Computed values

compound & case & functional & remark & ¹⁷O quadrupole coupling constant (C_Q) [MHz] & quadrupolar asymmetry parameter η$_Q$ \\
\hline
InGaZnO$_4$ in a low-density amorphous state at 4.75 g/cm³ & O atom (bonded to 1 In and 2 Ga at 1.82 to 2.09 Å) (the lower in coupling of 2 such), pristine, quenched model 3 & DFT-r2SCAN & such values missed their lab check; a learned potential made the glass & 3.82 & 0.44 \\